Simulation summary

[BLYP] monoclinic Cu₂NiPt (Cm, No. 8): density of states within about 0.2 eV of the Fermi energy = 0.861 states/eV per atom, mean Fermi velocity ⟨vF⟩ = 2.784 10⁵ m/s, highest spin moment of any atom = 0.000 μ_B
[PBEsol] cubic Cd₃Pd(111) surface (Pm-3m, No. 221), film 9.6 angstroms in thickness (remark: doubtful): density of states within about 0.2 eV of the Fermi energy = 0.519 states/eV per atom
[PW91] monoclinic Cu₂NbTi(100) surface (P2/m, No. 10), film 9.6 angstroms in thickness: density of states within about 0.2 eV of the Fermi energy = 1.105 states/eV per atom
[r2SCAN] rhombohedral Sn₄As₃ (R-3m, No. 166) (remark: doubtful): density of states within about 0.2 eV of the Fermi energy = 0.323 states/eV per atom
[PBEsol] tetragonal NiRuSi₂(110) surface (P4/mmm, No. 123), film 8.2 angstroms in thickness: density of states within about 0.2 eV of the Fermi energy = 0.555 states/eV per atom
[PBEsol] rhombohedral AlMg₄Sb(11-20) surface (R-3m, No. 166), film 9.4 angstroms in thickness (remark: doubtful): density of states within about 0.2 eV of the Fermi energy = 0.150 states/eV per atom
[LDA] C49 titanium disilicide(001) surface, film 3.5 angstroms in thickness: density of states within about 0.2 eV of the Fermi energy = 0.722 states/eV per atom
[LDA] orthorhombic VTiGe₄ (F222, No. 22): density of states within about 0.2 eV of the Fermi energy = 0.462 states/eV per atom
[PBEsol] trigonal Al₂Zn (P-3m1, No. 164): density of states within about 0.2 eV of the Fermi energy = 0.340 states/eV per atom, mean Fermi velocity ⟨vF⟩ = 13.16 10⁵ m/s
[BLYP] orthorhombic Al₂NiCo (Pmma, No. 51): density of states within about 0.2 eV of the Fermi energy = 0.543 states/eV per atom
[PBEsol] monoclinic NiPtGe₂(010) surface (P2₁/m, No. 11), film 7.2 angstroms in thickness: density of states within about 0.2 eV of the Fermi energy = 0.500 states/eV per atom
[PBEsol] WMoSi4 (C2/m), (100) surface, 15.7 Å film: density of states within about 0.2 eV of the Fermi energy = 0.320 states/eV per atom
[r2SCAN] orthorhombic NiSi₂P₃(100) surface (Imm2, No. 44), film 10.5 angstroms in thickness: density of states within about 0.2 eV of the Fermi energy = 0.417 states/eV per atom
[PBEsol] orthorhombic NiFeMn(110) surface (Pmmm, No. 47), film 8.0 angstroms in thickness (remark: doubtful): density of states within about 0.2 eV of the Fermi energy = 1.203 states/eV per atom, electron spin polarization in an energy window around EF = -7.27 %, highest spin moment of any atom = 2.425 μ_B
[PBEsol] L10 PdNi (P4/mmm): density of states within about 0.2 eV of the Fermi energy = 1.620 states/eV per atom, mean Fermi velocity ⟨vF⟩ = 2.892 10⁵ m/s, electron spin polarization in an energy window around EF = -72.72 %, shear modulus (VRH average) = 81.64 GPa, isotropic Young's modulus in the Voigt–Reuss–Hill (VRH) scheme = 216.7 GPa, elastic stiffness c11 = 319.9 GPa
[PBE] tetragonal Zr₂HfCN₂ (I4mm, No. 107): density of states within about 0.2 eV of the Fermi energy = 0.264 states/eV per atom